Calculated properties

* oxygen vacancy near the a-HfO$_{2}$/a-InGa$_{3}$Zn$_{2}$O$_{8}$ interface, distance to interface 2 = 6.3 Å, in a-InGa$_{3}$Zn$_{2}$O$_{8}$, neighbors 3 × Ga, 1 × Zn, E$_{F}$ − E$_{VBM}$(a-InGa$_{3}$Zn$_{2}$O$_{8}$) = 0, μ from the O$_{2}$ molecule: HSE06 (remark: one site in one model; a nearby site is lower; a lower state of another sort isn't counted; a lower structure may be missing; not checked against measurements) formation energy (q = +2) -0.84 eV
* initially clean α-Al$_{2}$O$_{3}$(0001) surface with 0.7 O atoms per nm² each replaced by 2 Br, lateral cell area of 1.37 nm²: r2SCAN+rVV10 slab VBM vs. vacuum -6.87 eV, LUMO energy of the slab with respect to the vacuum level -2.67 eV